DFT results

orthorhombic Cs2LiNdB2O6 (#57)
functional: r2SCAN meta-GGA
wavenumber ν̃ of the most intense IR line: 1255 cm-1
intensity of the strongest infrared line: 1215 km/mol
combined IR intensity of all vibrational modes: 7000 km/mol
maximum polar-mode LO frequency ωLO: 1358 cm-1

orthorhombic AgF2 (silver(II) fluoride) (#64)
functional: PBEsol+U
wavenumber ν̃ of the most intense IR line: 424 cm-1
intensity of the strongest infrared line: 307 km/mol
combined IR intensity of all vibrational modes: 726 km/mol
maximum polar-mode LO frequency ωLO: 498 cm-1

tetragonal MoZnMg2N4 (#121)
functional: r2SCAN meta-GGA
wavenumber ν̃ of the most intense IR line: 690 cm-1
intensity of the strongest infrared line: 4453 km/mol
combined IR intensity of all vibrational modes: 8846 km/mol
maximum polar-mode LO frequency ωLO: 835 cm-1

rhombohedral CoAgS2 (#166)
functional: r2SCAN meta-GGA
wavenumber ν̃ of the most intense IR line: 401 cm-1
intensity of the strongest infrared line: 32.8 km/mol
combined IR intensity of all vibrational modes: 64.2 km/mol
maximum polar-mode LO frequency ωLO: 408 cm-1

La3AuSiS7 (P63)
functional: r2SCAN meta-GGA
wavenumber ν̃ of the most intense IR line: 489 cm-1
intensity of the strongest infrared line: 1062 km/mol
combined IR intensity of all vibrational modes: 5521 km/mol
maximum polar-mode LO frequency ωLO: 554 cm-1

monoclinic SrVO6P (#14)
functional: r2SCAN meta-GGA
wavenumber ν̃ of the most intense IR line: 917 cm-1
intensity of the strongest infrared line: 1048 km/mol
combined IR intensity of all vibrational modes: 7488 km/mol
maximum polar-mode LO frequency ωLO: 1168 cm-1

monoclinic Na3BS3 (sodium orthothioborate) (#15)
functional: r2SCAN meta-GGA
wavenumber ν̃ of the most intense IR line: 797 cm-1
intensity of the strongest infrared line: 746 km/mol
combined IR intensity of all vibrational modes: 2283 km/mol
maximum polar-mode LO frequency ωLO: 842 cm-1

RbCaH3 (Pm-3m)
functional: r2SCAN meta-GGA
wavenumber ν̃ of the most intense IR line: 472 cm-1
intensity of the strongest infrared line: 5292 km/mol
combined IR intensity of all vibrational modes: 8425 km/mol
maximum polar-mode LO frequency ωLO: 1231 cm-1

triclinic AgCaF5 (#2)
functional: r2SCAN and HSE06
wavenumber ν̃ of the most intense IR line: 515 cm-1
intensity of the strongest infrared line: 327 km/mol
combined IR intensity of all vibrational modes: 2009 km/mol
maximum polar-mode LO frequency ωLO: 649 cm-1

La3PSe6 (Cmc21)
functional: r2SCAN+rVV10 and r2SCAN
wavenumber ν̃ of the most intense IR line: 154 cm-1
intensity of the strongest infrared line: 470 km/mol
combined IR intensity of all vibrational modes: 2640 km/mol
maximum polar-mode LO frequency ωLO: 342 cm-1

Ca3Zr2SnN6 (C2/m)
functional: r2SCAN meta-GGA
wavenumber ν̃ of the most intense IR line: 271 cm-1
intensity of the strongest infrared line: 6551 km/mol
combined IR intensity of all vibrational modes: 21866 km/mol
maximum polar-mode LO frequency ωLO: 616 cm-1

orthorhombic AlMgLa3SrO8 (#38)
functional: r2SCAN meta-GGA
wavenumber ν̃ of the most intense IR line: 225 cm-1
intensity of the strongest infrared line: 2117 km/mol
combined IR intensity of all vibrational modes: 11680 km/mol
maximum polar-mode LO frequency ωLO: 751 cm-1

orthorhombic IrBiY2O8 (#65)
functional: r2SCAN and HSE06
wavenumber ν̃ of the most intense IR line: 511 cm-1
intensity of the strongest infrared line: 3854 km/mol
combined IR intensity of all vibrational modes: 12261 km/mol
maximum polar-mode LO frequency ωLO: 770 cm-1

monoclinic V2MnSe4 (#12)
functional: r2SCAN and PBEsol+U
wavenumber ν̃ of the most intense IR line: 162 cm-1
intensity of the strongest infrared line: 268 km/mol
combined IR intensity of all vibrational modes: 851 km/mol
maximum polar-mode LO frequency ωLO: 310 cm-1

triclinic HgC12N6H8Br2 (#2)
functional: r2SCAN+rVV10 and r2SCAN
wavenumber ν̃ of the most intense IR line: 1407 cm-1
intensity of the strongest infrared line: 689 km/mol
combined IR intensity of all vibrational modes: 2497 km/mol
maximum polar-mode LO frequency ωLO: 3210 cm-1

Ba4O3 (P-43m)
functional: r2SCAN+rVV10 and r2SCAN
wavenumber ν̃ of the most intense IR line: 335 cm-1
intensity of the strongest infrared line: 2234 km/mol
combined IR intensity of all vibrational modes: 4105 km/mol
maximum polar-mode LO frequency ωLO: 351 cm-1

CuZn2GaS4 (I-42m)
functional: r2SCAN meta-GGA
wavenumber ν̃ of the most intense IR line: 283 cm-1
intensity of the strongest infrared line: 754 km/mol
combined IR intensity of all vibrational modes: 2003 km/mol
maximum polar-mode LO frequency ωLO: 379 cm-1

pyrochlore Mn2Hg2SF6
functional: PBEsol+U
wavenumber ν̃ of the most intense IR line: 263 cm-1
intensity of the strongest infrared line: 880 km/mol
combined IR intensity of all vibrational modes: 2540 km/mol
maximum polar-mode LO frequency ωLO: 393 cm-1

CrTiWO6 (P42nm)
functional: r2SCAN+U and HSE06
wavenumber ν̃ of the most intense IR line: 284 cm-1
intensity of the strongest infrared line: 2381 km/mol
combined IR intensity of all vibrational modes: 15115 km/mol
maximum polar-mode LO frequency ωLO: 801 cm-1

monoclinic AlInFeF6 (#5)
functional: r2SCAN+U and HSE06
wavenumber ν̃ of the most intense IR line: 555 cm-1
intensity of the strongest infrared line: 523 km/mol
combined IR intensity of all vibrational modes: 2672 km/mol
maximum polar-mode LO frequency ωLO: 644 cm-1

trigonal Ba3Ge6O9N4 (#143)
functional: r2SCAN meta-GGA
wavenumber ν̃ of the most intense IR line: 735 cm-1
intensity of the strongest infrared line: 4494 km/mol
combined IR intensity of all vibrational modes: 14551 km/mol
maximum polar-mode LO frequency ωLO: 892 cm-1

rhombohedral InBiF6 (#148)
functional: r2SCAN meta-GGA
wavenumber ν̃ of the most intense IR line: 401 cm-1
intensity of the strongest infrared line: 1170 km/mol
combined IR intensity of all vibrational modes: 2784 km/mol
maximum polar-mode LO frequency ωLO: 541 cm-1

PbZrO3 (Cm)
functional: r2SCAN meta-GGA
wavenumber ν̃ of the most intense IR line: 215 cm-1
intensity of the strongest infrared line: 1051 km/mol
combined IR intensity of all vibrational modes: 6895 km/mol
maximum polar-mode LO frequency ωLO: 760 cm-1

monoclinic LuO2H2Cl (#11)
functional: r2SCAN+rVV10 and r2SCAN
wavenumber ν̃ of the most intense IR line: 3687 cm-1
intensity of the strongest infrared line: 848 km/mol
combined IR intensity of all vibrational modes: 3057 km/mol
maximum polar-mode LO frequency ωLO: 3713 cm-1

triclinic Fe11O12 (#2)
functional: r2SCAN+U and HSE06
wavenumber ν̃ of the most intense IR line: 295 cm-1
intensity of the strongest infrared line: 2231 km/mol
combined IR intensity of all vibrational modes: 16230 km/mol
maximum polar-mode LO frequency ωLO: 607 cm-1

CuAl5Se8 (C2)
functional: r2SCAN meta-GGA
wavenumber ν̃ of the most intense IR line: 298 cm-1
intensity of the strongest infrared line: 897 km/mol
combined IR intensity of all vibrational modes: 4487 km/mol
maximum polar-mode LO frequency ωLO: 426 cm-1

orthorhombic AlAsS4 (#23)
functional: r2SCAN+rVV10 and r2SCAN
wavenumber ν̃ of the most intense IR line: 382 cm-1
intensity of the strongest infrared line: 1045 km/mol
combined IR intensity of all vibrational modes: 1713 km/mol
maximum polar-mode LO frequency ωLO: 528 cm-1

monoclinic Ba2Si3O8 (dibarium trisilicate) (#14)
functional: r2SCAN meta-GGA
wavenumber ν̃ of the most intense IR line: 981 cm-1
intensity of the strongest infrared line: 982 km/mol
combined IR intensity of all vibrational modes: 8585 km/mol
maximum polar-mode LO frequency ωLO: 1162 cm-1

rhombohedral Zr3ScF15 (#167)
functional: r2SCAN meta-GGA
wavenumber ν̃ of the most intense IR line: 459 cm-1
intensity of the strongest infrared line: 3171 km/mol
combined IR intensity of all vibrational modes: 9788 km/mol
maximum polar-mode LO frequency ωLO: 651 cm-1

triclinic C12H18Mn3N4O18 (#2)
functional: r2SCAN+U+rVV10 and HSE06
wavenumber ν̃ of the most intense IR line: 1536 cm-1
intensity of the strongest infrared line: 5846 km/mol
combined IR intensity of all vibrational modes: 45050 km/mol
maximum polar-mode LO frequency ωLO: 3581 cm-1

orthorhombic CdHgTe2 (#62)
functional: r2SCAN+rVV10 and r2SCAN
wavenumber ν̃ of the most intense IR line: 128 cm-1
intensity of the strongest infrared line: 163 km/mol
combined IR intensity of all vibrational modes: 446 km/mol
maximum polar-mode LO frequency ωLO: 176 cm-1

SrLaMnN4 (P21/m)
functional: r2SCAN meta-GGA
wavenumber ν̃ of the most intense IR line: 828 cm-1
intensity of the strongest infrared line: 1291 km/mol
combined IR intensity of all vibrational modes: 5468 km/mol
maximum polar-mode LO frequency ωLO: 918 cm-1